When Al(CH3CH(CH2)CH3)2(CH3CH(CH3)O) adsorbed on Al-terminated γ-TiAl(110) is calculated with RPBE//rev-vdW-DF2 (remark: the same calculation in rev-vdW-DF2 missed its lab check; some starts fell apart, so it may be short-lived), the adsorption energy (negative values indicate binding) is -0.29 eV and the reaction energy to form it from solid aluminum and gaseous CH4, H2O and H2 is 8.07 eV. We ran ωB97M-V/C-PCM//B3LYP-D4 on the aqueous oxidation of the Si-H bond of Si(GeH3)3-H (a cluster model of SiGe) by peracetic acid (3 further explicit waters, etchant at 1 mol/L, one-step oxidation) (remark: this method missed its lab check) and found that its free energy of the pre-reaction complex with respect to the isolated reactants at 25 °C is 34.8 kJ mol⁻¹ and its Gibbs free energy change from the separated reactants to the product complex at 25 °C is -375.2 kJ mol⁻¹. We ran r2SCAN on interstitial Mo in amorphous Zn2SiO4 (charge state +1, averaged over the lowest-energy site in each cell) (remark: this method missed its lab check; a learned potential made the glass; an electronic state is unsure) and found that its distance between Mo and the closest atom is 2.01 Å. We ran r2SCAN-D4//ωB97X-D3(BJ) on the gas-phase dissociative ionization e⁻ + AlH2(OiPr) → AlH(OiPr) + H⁺ + 2 e⁻ (remark: not checked against measurements) and found that its thermochemical threshold at 0 K is 17.01 eV. When an isolated 1.21 nm thick (100) slab of tetragonal TaAs (I4_1md) (7 monolayers) is calculated with RPBE on rescaled r2SCAN geometries (remark: functionals differ widely on its moments), the Fermi-level DOS per atom is 0.377 states/(eV atom). When an O atom (bonded to 2 In and 1 Ga; 2.69 Å from the defect) at interstitial H (charge -1; as a hydroxyl; nearest metals Ga at 2.3 Å, In at 2.8 Å, In at 2.9 Å, In at 3.2 Å and In at 3.3 Å) in amorphous InGaZnO4 is calculated with HSE06 on r2SCAN geometries (remark: such values missed their lab check; a learned potential made the glass; it may ionize in a larger cell; metals trap two of the electrons, and in HSE06 such forms are almost never as stable as charge +1), the C_Q(¹⁷O) is 5.41 MHz. We ran HSE06 ΔSCF on a Ga atom (bonded to 4 N at 1.90 to 1.93 Å; 1.9 Å from the defect's centre; 1.5 Å into the GaN from the interface at the N face (000-1) of GaN) at an N dangling bond (backed by three Ga) (charge 0; spin moment 1 μB; 1.0 Å into the GaN from the interface at the N face (000-1) of GaN) in a stack of SiO2 on the polar faces of GaN (remark: atoms' shifts narrowly missed their lab check; one small model of the interface; the mean of any spin-split line) and found that its Ga 2p core-level shift relative to the same atom in the defect-free structure is -0.05 eV. When Er-doped polar orthorhombic ZrO2 (Pca2₁) with Er on 18.8% of cation sites and charge-compensating vacancies on 4.69% of O sites (fully relaxed (zero stress), one Zr26Er6O61 SQS realization, single ferroelectric domain, Voigt axes 1 ∥ long lattice vector and 3 ∥ P counted from fluorite) is calculated with r2SCAN+rVV10 (remark: not checked against measurements; the polar phase is strongly distorted; a more distorted form of the stress-free polar phase is lower), the e33 is 0.05 C/m², the e31 is 1.44 C/m², the e32 is -0.16 C/m², the e15 is 0.28 C/m² and the e24 is 0.87 C/m². We ran PBEsol on a supported Pd_6 cluster on a single layer of WSe2 (lowest-energy isomer identified, without surface reaction) (remark: the same calculation in r2SCAN+rVV10 missed its lab check) and found that its per-atom dissociation energy of the supported cluster into isolated adatoms is 0.39 eV, its energy cost of splitting off one atom as an isolated adatom is 0.74 eV, its energy per atom relative to the bulk metal is 1.67 eV, its average binding energy per atom of the supported cluster, free-atom reference (positive = bound) is 2.78 eV, its splitting energy into 4-atom + 2-atom adsorbed clusters is 1.23 eV and its splitting energy into 3-atom + 3-atom adsorbed clusters is 1.13 eV. We ran LAK + Landauer transport on the O atom occupying a grain-boundary interstice in hcp Ru, asymmetric 22° boundary, (10 -9 -1 7)/(5 -11 6 7) (site ranked 70 of 136 by stability with a machine-learned interatomic potential (1 = most stable), 0.84 solute atoms/nm²) (remark: the same calculation in r2SCAN missed its lab check on pure metals' clean boundaries) and found that its added area-specific resistance vs. the undoped boundary is 0.068 fΩ m², its RA is 0.732 fΩ m², its mean electron reflection probability for incidence from the (10 -9 -1 7) grain is 53.3 %, its mean electron reflection probability for incidence from the (5 -11 6 7) grain is 54.4 % and its areal Landauer conductance is 0.7355 ×10¹⁵ S/m². We ran ωB97M-V/C-PCM//B3LYP-D4 on the aqueous cleavage of the B-O bond of [B(OH)F2-OSiH3]⁻ (a cluster model of borosilicate glass) by water (3 further explicit waters, in pure water, dissociative path) (remark: this method missed its lab check) and found that its free energy of the pre-reaction complex with respect to the isolated reactants at 25 °C is 11.6 kJ mol⁻¹, its relative Gibbs free energy of the intermediate at 25 °C (bond broken and not replaced, separated reactants = 0) is 87.4 kJ mol⁻¹ and its Gibbs free energy change from the separated reactants to the product complex at 25 °C is 22.2 kJ mol⁻¹. When a C vacancy near the interface of SiO2 on 4H-SiC(11-20) (3.8 Å past interface 2 into 4H-SiC, position bonded to 4 silicon atoms) is calculated with r2SCAN (remark: one site in one model; a metastable level in HSE06; includes a wider rearrangement of the stack; the carrier is trapped on other atoms nearby; the same calculation in HSE06 missed its lab check), the defect level (-1/-2) above EV of 4H-SiC is 2.17 eV. We ran r2SCAN+rVV10 on an anatase cell of 8 TiO2 units with zinc replacing 1 of the titanium atoms and 2 H in the interstices (lowest-energy configuration found, zero stress, space group P1, axes of the ideal anatase cell with a ≤ b) (remark: this method missed its lab check; the cell is polar, so this may be a frozen ferroelectric's response) and found that its soft-mode frequency (E ∥ a) is 74 cm^-1, its wavenumber of the soft transverse optical phonon polarised along b is 77 cm^-1, its soft-mode wavenumber along c is 294 cm^-1, its relative contribution of the soft mode to the lattice dielectric constant along a is 0.17, its b-axis soft-mode contribution normalized to the b-axis ionic dielectric constant is 0.13 and its proportion of the ionic dielectric response along c arising from the soft phonon is 0.46. We ran RPBE//r2SCAN+rVV10 on the reaction AsH2C(CH3)3(g) → AsHC(CH3)3* + H* (dissociative adsorption) at the two atoms of one dimer (bare Si and bare Si) on otherwise H-covered Si(001)-2×1 (2.36 nm² cell) (remark: not checked against measurements) and found that its ΔE_ads before reaction (negative if bound) is -0.32 eV and its reaction energy relative to the separated reactants is -1.62 eV. When SiHN(CH3)2 on Si-terminated RhSi(011) in the MnP structure, indexed with b < a < c is calculated with rev-vdW-DF2, the q_Bader(ads) is 0.25 e, the Δφ on adsorption at 1.58 nm² per adsorbate is -0.66 eV and the maximum harmonic vibrational wavenumber of the adsorbate is 3014 cm^-1. When the gas-phase dissociative ionization e⁻ + WOCl4(NCMe) → WOCl4 + MeCN⁺ + 2 e⁻ (NCMe: acetonitrile) is calculated with r2SCAN-D4//ωB97X-D3(BJ) (remark: not checked against measurements), the thermochemical threshold at 0 K is 12.35 eV. When an In atom (bonded to 6 O; 2.52 Å from the defect) at an O vacancy holding two H (charge +2; as one H on metal and a hydroxyl; the missing O was bonded to 4 In; nearest metals In at 2.1 Å, In at 2.2 Å, In at 2.3 Å, In at 2.3 Å and In at 3.4 Å) in amorphous In-Ga-Zn oxide (In:Ga:Zn = 10:1:1) is calculated with HSE06 on r2SCAN geometries (remark: such values missed their lab check, which had only other elements; a learned potential made the glass), the C_Q (e²qQ/h) of ¹¹⁵In is 285 MHz. When a Si atom (bonded to 1 H at 1.68 Å and 4 Si at 2.35 to 2.51 Å; bonded to the added H; 7.8 Å into the Si from the interface) at interstitial H (charge -1; 8.8 Å into the Si from the interface) in a stack of SiO2 on Si(001) under 1.5% biaxial tension is calculated with PBEsol ΔSCF on HSE06 geometries (remark: atoms' shifts narrowly missed their lab check; one small model of the interface; the frozen core made Si's shifts 12% too large in test molecules), the Si 2p core-level shift relative to the same atom in the defect-free structure is -0.41 eV, the initial-state part of the defect-induced Si 2p BE shift (same atom, with vs. without the defect) is -0.42 eV and the final-state relaxation contribution to the Si 2p BE shift vs. the same atom with no defect is 0.01 eV. When BaAu2Sn2 (P4/nmm) (r2SCAN structure) is calculated with r2SCAN, the Fermi velocity averaged over the Fermi surface is 8.02 ×10⁵ m/s. When thermal ALD of CuAl2 on Al-terminated θ-CuAl2(001) from Cu(hfac)(vtms), then AlI3, then H2 (doses: 10 Pa for 2 s then 100 Pa for 10 s then 100 Pa for 10 s, with 5 s purges, hfac: hexafluoroacetylacetonate, vtms: vinyltrimethylsilane, SiC5H12) is calculated with a mean-field microkinetic model on RPBE//rev-vdW-DF2 (worse than guessing on published processes) (remark: this model missed its lab check; the model has no sink for the precursor's carbon, so any that stays limits growth; saturation is unsure, as dense layers rebuild the surface; no growth of CuAl2, with solid C favoured; that may be false, as this functional puts deposition too far uphill), the net Al loading per cycle at T = 100 °C is 0.00 atoms/nm² and the net Cu loading per cycle at T = 100 °C is 0.00 atoms/nm². When the oxygen vacancy complexed with fluorine in the vicinity of the interface of amorphous Al2O3 with bixbyite-type In2O3(001) (4.7 Å from interface 1, on the bixbyite In2O3 side) is calculated with HSE06 (remark: one site in one model; not checked against measurements), the binding energy of F relative to a free F atom (positive if bound), charge state +1 before and after binding is 5.72 eV, the energy gained by binding a free F atom with the Fermi level at the top of the valence band of bixbyite In2O3 is 3.12 eV, the binding energy relative to an isolated F atom with the Fermi level at midgap of bixbyite In2O3 (positive = bound) is 4.42 eV and the binding energy with respect to free atomic fluorine for a Fermi level at the conduction-band edge of bixbyite-type In2O3 (positive means favourable) is 5.72 eV. We ran r2SCAN + harmonic transition-state theory on near-interfacial V_O in an amorphous Al2O3/InGa3Zn2O8 bilayer, both layers amorphous (1.7 Å into the amorphous InGa3Zn2O8 from interface 2, total charge +1, reaction: H in the O vacancy → the vacancy + H on a nearby anion) (remark: one path at one site in one model; an end point may not be fully relaxed; only H's modes are counted; no tunnelling; not checked against measurements) and found that its forward kinetic isotope effect, kH/kD, at 125 °C is 1.8 and its forward kinetic isotope effect, kH/kD, at 400 °C is 1.5. When tetrakis(dimethylamido)molybdenum adsorbed on bare Co(0001) (0.84 nm² cell) is calculated with RPBE//r2SCAN+rVV10 (remark: not checked against measurements; crowded by its periodic images), the molecular ΔE_ads (negative for binding) is 0.77 eV. We ran ωB97M-V/SMD//B3LYP-D4 on the second transition state in the aqueous cleavage of the Si-Si bond of Si(OH)-Si under the dimer of a nine-atom cage cut from Si(100) and capped with H (a cluster model of silicon) by OH⁻ (3 further explicit waters, etchant at 1 mol/L, associative path; at this point: Si-Si breaks) and found that its Wiberg bond index of the Si–Si bond to the leaving group is 0.32, its IAO partial charge of the central Si is 0.98 e and its IAO-derived partial atomic charge on the Si being displaced is -0.24 e.